DFT results

Q: What does PET-MAD-S 1.6 (machine-learned potential) give for half-Heusler MgCuSn?
A: The energy of formation is -0.19 eV per atom.

Q: What does WC give for CuYOS (R3m, rhombohedral) (remark: doubtful: it includes the strain energy of another functional's geometry)?
A: The energy of formation is -1.94 eV per atom.

Task: estimate the MACE-MPA-0 (machine-learned potential) result for Hf3CN2 (P2/m, monoclinic).
Answer: energy of formation -1.62 eV per atom

Task: estimate the PBE result for Al3InB2P2As4 (C2).
Answer: energy of formation -0.14 eV per atom

Task: estimate the PBE+D3(BJ) result for a two-dimensional (2D) nanosheet of Mg2ZnCl6 (C2/m, monoclinic) (1 layer).
Answer: energy of formation -1.68 eV per atom

Q: What does PBEsol give for IrPd (P4/mmm) (remark: doubtful: it includes the strain energy of another functional's geometry)?
A: The energy of formation is 0.20 eV per atom.

Task: estimate the LDA result for W3GeSi5 (C2, monoclinic) (remark: doubtful: it includes the strain energy of another functional's geometry).
Answer: energy of formation -0.28 eV per atom

Task: estimate the PET-MAD-S 1.6 (machine-learned potential) result for CsRbAgSbI6 (P4mm, tetragonal).
Answer: energy of formation -1.05 eV per atom

Task: estimate the LDA result for CdSiNSb (P3m1, trigonal) (remark: doubtful: it includes the strain energy of another functional's geometry).
Answer: energy of formation 0.01 eV per atom

Task: estimate the PBE+D3 result for In2AlGaS6 (R3, rhombohedral).
Answer: energy of formation -0.76 eV per atom

Task: estimate the PET-OMat-S (machine-learned potential) result for MgZn3Se4 (Pm-3m).
Answer: energy of formation -0.60 eV per atom

Q: What does MACE-MPA-0 (machine-learned potential) give for In2Al8P5As5 (Cm)?
A: The energy of formation is -0.48 eV per atom.

Task: estimate the MACE-MPA-0 (machine-learned potential) result for NaLiO4 (P2/m, monoclinic).
Answer: energy of formation -1.03 eV per atom

Task: estimate the PBE result for BaCaPt3O8 (R3m, rhombohedral) (remark: doubtful: it includes the strain energy of another functional's geometry).
Answer: energy of formation -1.26 eV per atom

Task: estimate the SevenNet-0 (machine-learned potential) result for Mo2AsP (Pmn21, orthorhombic).
Answer: energy of formation -0.53 eV per atom

Task: estimate the PBEsol result for CrReO4 (P-43m, cubic).
Answer: energy of formation -1.32 eV per atom